Calculations on the ligand transfer F* + Hacac → acac* + HF, which hands acac to a top Al atom (originally bonded to 5 F) on α-AlF3(01-12) at its fivefold-coordinated site (periodic surface cell, 1.92 nm² in area) with r2SCAN+rVV10 yield an equilibrium length of the newly formed O-Al bond in the optimized product structure of 1.78 Å.